Simulation summary

1. trigonal AcCuTeO6 (P312, #149): GGA-PBEsol m_e* 1.21 m0
2. monoclinic CdHgZn2Te4 (Pm, #6), biaxial ε_∥ = +1.2%, (001) plane: GLLB-SC m_e* 0.05 m0
3. monoclinic MgBeZn4S6 (Cm, #8): HSE m_e* 0.24 m0
4. triclinic C26H26F2N2S3 (P-1, #2): r2SCAN+D3(BJ) m_e* 3.22 m0
5. tetragonal B2PAs (I-42d, #122): TASK m_e* 0.28 m0
6. Ag2CaCl4 (C2/m): r²SCAN m_e* 0.45 m0
7. BeTl2SiTe4 (Fmm2): r²SCAN m_e* 0.43 m0
8. rhombohedral Ir4Sb4TeS3 (R3, #146), using the Ir4Bi4TeS3 cell parameters: r²SCAN m_e* 0.65 m0
9. triclinic Al2InGaSe2S2 (P1, #1): rev-vdW-DF2 (remark: doubtful: it relaxed to a cell whose proportions differ from the given one's by over 8%) m_e* 0.53 m0
10. monoclinic Al8C2S7O (Cm, #8), under biaxial strain of +1.5% in the (010) plane, other dimensions fixed: r²SCAN m_e* 0.34 m0
11. zinc-blende GaN (F-43m, #216), -1.6% axial strain in the [110] direction: mTASK m_e* 0.17 m0 [lab value: unstrained GaN (zincblende, F-43m): electron mass = 0.15 m_e (band edge)]
12. rhombohedral RaPbCl6 (R-3, #148): GGA-PBEsol m_e* 0.94 m0
13. trigonal Be3Mg3SeTe5 (P3m1, #156): DFT-LDA m_e* 0.22 m0
14. triclinic C7H10Se5 (P1, #1): rVV10 (remark: doubtful) m_e* 3.55 m0
15. CH4N2O (P-421m), at 3 GPa: optB88-vdW m_e* 0.80 m0
16. rhombohedral Hf3TiO8 (R-3m, #166), at 16 gigapascals: WC m_e* 1.98 m0
17. orthorhombic PbCd4Se5 (Imm2, #44), uniaxial strain ∥ [001]: -4.5%, transverse dimensions constant: GGA-PBEsol m_e* 0.54 m0
18. triclinic Cu2InAlS2Se2 (P1, #1), at 1.5 gigapascals: r²SCAN m_e* 0.16 m0
19. CdBe2S2Se (R3m): r2SCAN-L m_e* 0.28 m0
20. InGaMgO4 (R3m): DFT-LDA m_e* 0.24 m0
21. Ge2SeTe (Cm): r²SCAN (remark: doubtful) m_e* 0.21 m0
22. trigonal CsPdO6I (P312, #149): TASK m_e* 2.25 m0
23. triclinic C16H8N2 (P-1, #2), at 2 gigapascals: rVV10 m_e* 1.71 m0
24. monoclinic Tl2SnF2Cl4 (C2/m, #12), biaxial ε_∥ = -2%, (001) plane: rev-vdW-DF2 m_e* 0.78 m0
25. tetragonal PbGeSi4N8 (I-4, #82), +4.5% [100]/[001] shear strain: GGA-PBEsol m_e* 0.39 m0
26. monoclinic Cu4Sb4Se3STe4 (Pm, #6), biaxial ε_∥ = -2%, (001) plane: rev-vdW-DF2 m_e* 0.11 m0
27. tetragonal NaScSn2O6 (P4/mmm, #123): r2SCAN+rVV10 m_e* 0.35 m0
28. BiScO3 (R3c): r2SCAN+rVV10 m_e* 0.68 m0
29. triclinic Sr2S3 (P-1, #2): HISS m_e* 0.43 m0
30. orthorhombic PbMg2O3 (Immm, #71): GGA-PBEsol m_e* 0.29 m0
31. triclinic AsSI (P-1, #2): DFT-LDA m_e* 0.48 m0
32. orthorhombic MgHgTe2 (Pmn2_1, #31): PBEsol+D3 m_e* 0.08 m0